First-principles data

## bare Ru(0001), HfCl4 adsorbed on a full inhibitor layer of 1,2,4-triazole (bound by triazole → C2H3N3*; 3.8 per nm²), 1.57 nm² cell
transition-state theory on rev-vdW-DF2//r2SCAN+rVV10 results
remark: not checked against measurements; with estimated vibrations
Arrhenius parameter E_a of molecular desorption at 250 °C: 2.10 eV
log10 of the first-order rate constant for molecular desorption in s⁻¹ at 150 °C: -7.5
log10 of the first-order rate constant for molecular desorption in s⁻¹ at 250 °C: -2.7
log10 of the first-order rate constant for molecular desorption in s⁻¹ at 350 °C: 0.6

## AlN (wurtzite), Ca content 16.7% and Hf content 16.7% of cation sites, (0001) film, -2% epitaxial strain, one Al32Ca8Hf8N48 SQS supercell, single-domain state
DFT (LDA) results
remark: not checked against measurements
C11: 281 GPa
C12: 145 GPa
C13: 129 GPa
C33: 257 GPa
C44: 67 GPa

## Mn–Tl pair (neutral atoms, isolated), for the lowest-energy unrestricted determinant found
scalar-relativistic r2SCAN results
N↑ − N↓ at 0.8 Å separation: 0.00
N↑ − N↓ at 0.9 Å separation: 0.00
N↑ − N↓ at 1.1 Å separation: 4
N↑ − N↓ at 1.2 Å separation: 6
N↑ − N↓ at 1.3 Å separation: 6

## wurtzite GaN with Ca on 4.17% of the cation sites and Zr on 4.17% of the cation sites, stress-free, one quasi-random Ga44Ca2Zr2N48 cell, uniform polarization reversal through the layered hexagonal structure
r2SCAN+rVV10 results
remark: this method missed its lab check; real films switch at far lower fields
intrinsic coercive field from the maximum slope of the switching path, forward: 36.0 MV/cm
backward intrinsic coercive field (maximum-slope estimate from the switching path): 34.9 MV/cm

## gas-phase dissociative electron attachment e⁻ + CF3CF2CHF2 → n-C3F7 + H⁻, parent molecule: 1,1,1,2,2,3,3-heptafluoropropane
PBE0-D3(BJ)//ωB97X-D3(BJ) results
remark: not checked against measurements
thermochemical onset at 0 K: 3.55 eV

## cubic In2O3, vacancy on the O sublattice (V_O), total magnetic moment 0 μB for q = +2 and 1 μB for q = +1
HISS results
remark: the host also self-traps holes; such barriers missed their lab check, and real ones can be far lower
E_b,p (classical, CC diagram, q = +1 before capture): 1.57 eV

## asymmetric 44.4° grain boundary (1 -11 5)/(-1 -1 1) (Σ21) in fluorite PtAl2
DFT-r2SCAN results
remark: not checked against measurements
γ_GB: 0.91 J/m²

## molybdenum nitride Mo2N in I4_1/amd
LAK results
remark: not checked against measurements; the lattice has imaginary phonons at 295 K in one or more functionals
ρλ along the a axis at constant λ: 8.05 ×10⁻¹⁶ Ω m²
ρ₀λ product along c (constant mean free path approximation): 8.90 ×10⁻¹⁶ Ω m²
directionally averaged resistivity–mean free path product, constant-λ approximation: 8.31 ×10⁻¹⁶ Ω m²

## CH3NC(CH3)O* dissociation to CH3C(O)NCH2* + H* at the (111) surface of iridium
rev-vdW-DF2 results
C-H separation at the saddle point for the dissociating bond: 1.49 Å
TS imaginary mode frequency with a frozen slab (absolute value): 753 cm-1
q_ads(TS), net Bader charge: -0.31 e
change in forward activation energy on including zero-point energy: -0.15 eV

## the reaction Al(N(CH3)2)(C2H5)2* → Al(N(CH3)2)(C2H5)* + C2H5* on Al-terminated Al3Ta(110)
RPBE//rev-vdW-DF2 results
remark: this method puts whole depositions too far uphill
ΔE_rxn (species adsorbed separately): -0.21 eV

## an interstitial O2 molecule in amorphous In-Ga oxide (In:Ga = 2:1), at a site beside a void where it rests at charge 0 as a triplet O2 molecule, with O bonded to In at 2.46 Å, and O bonded to no metal, Fermi level at the conduction band minimum, against O2 gas
DFT-r2SCAN results
remark: a learned potential made the glass; not checked against measurements, and a related check on crystals missed; without dispersion; one site in one model
formation energy at charge 0: 1.91 eV
formation energy at charge -1: 0.81 eV
formation energy at charge -2: 0.23 eV

## the reaction Si2Cl6* → 2 SiCl3* on Si-terminated tetragonal MoSi2(112)
RPBE//rev-vdW-DF2 results
remark: not checked against measurements
ΔE_rxn (species adsorbed separately): -1.63 eV

## Si4O5N2 in the amorphous state, one H2 molecule, bottleneck of one cell, ring = 7 Si + 1 N + 6 O, d(bottleneck center–nearest atom) = 1.79 Å in the unperturbed host, guest–host d_min = 2.20 Å for H···O
r2SCAN on r2SCAN+rVV10 geometries results
remark: not checked against measurements; a learned potential made the glass
percolation barrier for permeation through the glass, measured from the free gas: 0.95 eV
energy barrier for diffusion along the easiest path through the glass (highest point minus lowest-energy site): 0.95 eV

## amorphous SiO2 with 4.1 OH per nm², etch step (*O)3SiF + COF2(g) → (*O)2SiF2 + *OCOF (COF2 breaking the Si-O back bond), at the Si that starts bonded to F at 1.58, O at 1.60, O at 1.61 and O at 1.63 Å, whose 1.63 Å bond breaks, 1.45 nm² cell
transition-state theory on rev-vdW-DF2//r2SCAN+rVV10 results
remark: r2SCAN+rVV10 missed its lab check on barriers; one patch of a glass that a learned potential made; one site of one small amorphous model; the reference surface relaxed to a lower form; the surface is metastable, as it has a lower form
log10 reaction rate (s⁻¹ per free site, from gas, 1 Torr, 25 °C): -22.9
log10 reaction rate (s⁻¹ per free site, from gas, 1 Torr, 250 °C): -12.9
log10 reaction rate (s⁻¹ per free site, from gas, 1 Torr, 600 °C): -7.3
log base 10 of the per-second reaction rate constant of the adsorbed species at 25 °C: -18.3
log base 10 of the per-second reaction rate constant of the adsorbed species at 250 °C: -5.8
log base 10 of the per-second reaction rate constant of the adsorbed species at 600 °C: 0.9

## aqueous conversion of [La(C6H4O2)(H2O)7]⁺ (capped square antiprismatic, singlet, ligand bound by 2 phenolic O) to [La(C6H4O2)(H2O)5]⁺ (capped octahedral, singlet, ligand bound by 2 phenolic O), balanced by liquid water; ligand, in any protonation state: catecholate
PBE0-D3(BJ)/SMD//B3LYP-D4 with no outer waters results
remark: not checked against measurements
standard Gibbs free energy change at 25 °C: -4.0 kJ/mol

## gas-phase reaction AlH2I → AlH + HI
PBE0-D3(BJ)//ωB97M-V results
remark: the same calculation in ωB97M-V missed its lab check on main-group barriers; the saddle lies below the separated products
enthalpy barrier at 298 K for one step: 236.2 kJ/mol

## a-HfO2 and a-SiO2 between two TiN(001) electrodes (+1.7 O/nm²), Si atom (bonded to 4 O at 1.60 to 1.68 Å; 3.1 Å into the amorphous SiO2 from the electrode's outer plane) in a stack
PBEsol ΔSCF on r2SCAN geometries results
remark: atoms' shifts narrowly missed their lab check; one small model of the interface; the shift's zero is unsure by a few tenths of an eV; the frozen core made Si's shifts 12% too large in test molecules
Si 2p peak shift toward higher binding energy from the average position in a-SiO2 at 3 to 5.5 Å from the metal surface: -0.07 eV
initial-state contribution to the Si 2p core-level shift relative to the mean line in the amorphous SiO2 at 3 to 5.5 Å from the metal: 0.06 eV
final-state contribution to the Si 2p core-level shift relative to the mean line in amorphous SiO2 3 to 5.5 Å from the metal: -0.13 eV

## amorphous multicomponent oxide with In, Ga and Zn cations in a mole ratio of 2:1:1, Ga atom (bonded to 4 O; 2.71 Å from the defect) at interstitial H (charge -1; as H on metal; nearest metals Zn at 1.7 Å, In at 2.0 Å, Ga at 2.7 Å, In at 3.2 Å and In at 3.3 Å)
HSE06 on r2SCAN geometries results
remark: such values missed their lab check; a learned potential made the glass; usually not the lowest form at this charge
gallium-71 quadrupolar coupling C_Q: -23.5 MHz

## (2×1)-reconstructed Si(100) surface with each dimer atom capped by one H, C atom (in C7H7O; bonded to H and 2 C; one of 5 alike) of reacted benzaldehyde (turned into C7H7O (with H from the slab, on Si)), adsorbate coverage of 0.85 per nm²
r2SCAN on r2SCAN+rVV10 geometries results
remark: other products may be lower
net Bader charge of the carbon atom in the ground state: -0.07 e
net Bader charge of the core-ionized carbon atom, core-hole charge included: -1.27 e
Bader electrons gained by the adsorbate upon core-hole creation (overestimates the charge transfer): 0.10
range (max − min) of C 1s shifts over like atoms in the initial-state approximation: 0.08 eV

## the reaction WO(OH)* + H* → WO* + H2O* on Si-terminated tetragonal WSi2(112)
harmonic transition-state theory on r2SCAN+rVV10//rev-vdW-DF2 results
remark: the same calculation in rev-vdW-DF2 missed its lab check on barriers; the saddle is only one stage's, and another may be higher; DFT didn't follow the whole path
log₁₀(k_1/s⁻¹), forward step, per site with θ = 1 for each adsorbed reactant, T = 200 °C: -7.8
log₁₀(k_1/s⁻¹), forward step, per site with θ = 1 for each adsorbed reactant, T = 300 °C: -4.3
log₁₀(k_1/s⁻¹), forward step, per site with θ = 1 for each adsorbed reactant, T = 400 °C: -1.8
common logarithm of the rate constant of the back reaction in s⁻¹ per site, at 300 °C and unit coverages: 8.4

## HfO2 on SiO2 (both amorphous, model 2), O atom (bonded to 2 Si at 1.62 to 1.63 Å with an angle of 122°; 5.5 Å into the amorphous SiO2 from the interface) in a stack
PBEsol ΔSCF on HSE06 geometries results
remark: atoms' shifts narrowly missed their lab check; one small model of the interface; includes this model's interface dipole
O 1s binding energy shift relative to the average inside the amorphous HfO2: 1.72 eV
initial-state contribution to the O 1s core-level shift relative to the mean line inside the amorphous HfO2: 0.06 eV
ΔBE(O 1s) from final-state screening (vs. a-HfO2 interior average): 1.66 eV

## adsorbate-free α-Al2O3(0001), ordered monolayer of the sulfonic acid C18H38O3S (R-SO3H → RSO3* + H*, R = octadecyl, H* on a surface anion)
optB88-vdW on rev-vdW-DF2 geometries results
remark: this kind of calculation missed its lab check
most stable coverage by energy per molecule (among 2.56, 3.41 and 5.11): 3.41 molecules/nm²

## 4H-SiC, N-O pair (N_i–O_i), 4H polytype, charge 0, spin 1/2, about Cs symmetry, nucleus: Si with 1 O at 1.81 Å, 1 N at 1.83 Å and 3 C at 1.88 to 1.92 Å, 1.83 Å from the atom with the most spin
DD-PBE0 on HSE06 geometries results
remark: this charge is never the stable one
site spin magnetisation (Voronoi-cell integration): 0.003 electrons

## beta-Si3N4 in P6_3/m, Sb substituting for Si (Sb_Si), charge 0, spin 1/2, about Cs symmetry, nucleus: N with 3 Si at 1.75 Å, 2.92 Å from the atom with the most spin
DFT-HSE06 results
remark: this charge is never the stable one
¹⁴N isotropic hyperfine coupling constant: 7.30 MHz
¹⁴N dipolar HFCC A_dip (A∥ = A_iso + 2A_dip): 1.59 MHz
¹⁴N NQCC: -2.12 MHz
EFG asymmetry (V_xx − V_yy)/V_zz: 0.05
site spin magnetisation (Voronoi-cell integration): 0.045 electrons
s-projected spin magnetization within the atom's PAW sphere: 0.003 electrons